Simulation summary

At the HSE06 level, tetragonal K2HF [P4/mmm, #123] shows a computed VBM–CBM gap of 5.22 eV.